DFT results

At the DFT-r2SCAN level, a Ga atom (bonded to 4 O; 3.25 Å from the defect) at interstitial H (charge -1; as H on metal; nearest metals Zn at 1.7 Å, Zn at 1.9 Å, Ga at 2.4 Å, Ga at 3.2 Å and Zn at 3.3 Å) in a-GaZnO (Ga:Zn = 1:1) (remark: not checked against measurements; a learned potential made the glass; usually not the lowest form at this charge; without the cell's charged background, about 0.2 eV higher per unit of positive charge; with the core hole its sign may differ) shows an initial-state Ga 1s binding-energy shift (relative to its element's mean in the defect-free film) of -0.06 eV and an initial-state Ga 1s binding-energy shift (relative to the same atom without the defect) of 0.04 eV.
At the r2SCAN+rVV10 on rescaled rev-vdW-DF2 geometries level, Mg substituting for one Si atom in the outermost atomic layer of Si-terminated PtSi(011) (axes chosen so that b < a < c) (remark: the same calculation in rev-vdW-DF2 missed its lab check on pure metals) shows a substitution energy (Mg taken from solid Mg, Si returned to solid Si) of -0.92 eV and a segregation energy (from the like site 5.1 Å deep, negative if this site is favored) of -0.38 eV.
At the CCSD(T)//PBE0-D3(BJ) level, the gas-phase reaction SeCl(SMe) → SeCl + SMe (remark: not checked against measurements) shows a bond dissociation enthalpy at 298 K of 234.4 kJ/mol.
According to r2SCAN+rVV10, a substrate-free film of 5 cation planes cut parallel to (100) from a halite-type ZnO crystal (Fm-3m) (nothing adsorbed on either face) (remark: not checked against measurements) has a mean bond length in cation layer 1 (counted from the surface, mean of both faces) of 2.125 Å, a mean bond length in cation layer 2 (counted from the surface, mean of both faces) of 2.132 Å and a mean bond length in cation layer 3 (counted from the surface, mean of both faces) of 2.127 Å.
At the rev-vdW-DF2 level, MoBr* + * → Mo* + Br* on Mo(321), with * a surface site (remark: this method puts whole depositions too far uphill) shows a reaction energy (each species adsorbed separately) of -0.01 eV.
At the r2SCAN+rVV10 level, the reaction Br* + H* → HBr(g) (recombinative desorption) at an adatom and the nearest rest atom (Si-Br and Ge-H) on otherwise clean adatom-reconstructed Si(111)-2×2 surface (1.54 nm² slab cell) shows a zero-point correction to the reaction energy (to the separated products) of -0.09 eV.
According to scalar-relativistic Hartree-Fock, an isolated pair of neutral Kr and Cd atoms (lowest electronic state found, head-on collision, by centre-of-mass energy) (remark: not checked against measurements) has a distance of closest approach (at 1 eV) of 2.702 Å, a distance of closest approach (at 3 eV) of 2.248 Å, a distance of closest approach (at 10 eV) of 1.829 Å, a distance of closest approach (at 30 eV) of 1.498 Å, a distance of closest approach (at 100 eV) of 1.171 Å and a distance of closest approach (at 300 eV) of 0.920 Å.
At the ωB97M-V//ωB97X-D3(BJ) level, the gas-phase dissociative ionization e⁻ + GeMe2I2 → GeMe2I + I⁺ + 2 e⁻ (remark: not checked against measurements) shows a thermochemical threshold energy at 0 K of 13.15 eV.
At the RPBE//rev-vdW-DF2 level, CHCCC* → CHC* + C2* on Ru(0001) (remark: not checked against measurements) shows a reaction energy (each species adsorbed separately) of -0.18 eV.
According to r2SCAN + dilute-defect thermodynamics, an aluminum-on-platinum antisite in cubic platinum dialuminide (PtAl2) (Fm-3m) (remark: not checked against measurements) has an effective (Arrhenius) formation energy at 300 °C (stoichiometric crystal) of 1.30 eV, an effective (Arrhenius) formation energy at 300 °C (0.2 at.% excess Al) of -0.19 eV and an effective (Arrhenius) formation energy at 300 °C (0.2 at.% excess Pt) of 2.05 eV.
At the B2GP-PLYP-D3(BJ)//ωB97X-D3(BJ) level, the electron-impact fragmentation of IrH(CO)3 gas into the anion IrH(CO)2⁻ and the cation CO⁺ (remark: not checked against measurements) shows a thermochemical threshold energy at 0 K of 14.30 eV.
According to r2SCAN+rVV10, wurtzite ZnO alloyed with Ca at 41.7% of the cation sites (stress-free, Zn28Ca20O48 SQS supercell, one configuration) (remark: this method missed its lab check) has an optical permittivity perpendicular to c of 3.76 and an optical permittivity along c of 3.74.